Computed values

According to DFT-LDA, NaLiPdZnO4 (space group P2/m, #10) (remark: doubtful: it includes the strain energy of another functional's geometry) has a mixing energy relative to Na2PdZnO4 and Li2PdZnO4 in the P2/m structure of 52.23 meV atom⁻¹.